When the initial uptake of WCl5 after the inhibitor acetylacetone (enol) (100 Pa; a full layer wherever it stays) on clean TiN(100) versus amorphous SiO2 with a surface OH density of 4.1 per nm² (precursor at 10 Pa) is calculated with transition-state theory on r2SCAN+rVV10 (no better than guessing on published processes) (remark: this method missed its lab check on sticking probabilities; first steps on ideal surfaces, not a film's selectivity; one patch of a glass that a learned potential made; the limits are for a further step that takes 1 s or no time; the slab has a lower form; this approach missed its lab check on selectivity), the lower limit of log10(uptake rate on TiN(100) / uptake rate on SiO2) at 250 °C is -10.1, the lower limit of log10(uptake rate on TiN(100) / uptake rate on SiO2) at 400 °C is -10.2, the lower limit of log10(uptake rate on TiN(100) / uptake rate on SiO2) at 550 °C is -11.1, the log10(r_TiN(100)/r_SiO2) upper bound (250 °C) is 0.1, the log10(r_TiN(100)/r_SiO2) upper bound (400 °C) is -5.1 and the log10(r_TiN(100)/r_SiO2) upper bound (550 °C) is -4.7.